r2SCAN+rVV10 run on La,V co-doped antipolar orthorhombic Pbca ZrO2 with 3.12% La and 3.12% V on the cation sites, zero external stress, random alloy modelled by one Zr30LaVO64 SQS finished: average Bader charge of La = 2.15 e, average Bader charge of Zr = 2.69 e, average Bader charge of V = 2.33 e, average Bader charge of O = -1.33 e
r2SCAN+rVV10 run on La-doped Pbcn HfO2 with 6.25% of the cation sites substituted, charge-compensating vacancies on 1.56% of the O sites and additional uncompensated vacancies on 1.56% of the O sites, zero external stress, random alloy modelled by one Hf30La2O62 SQS finished: average Bader charge of La = 2.14 e, average Bader charge of Hf = 2.69 e, average Bader charge of O = -1.37 e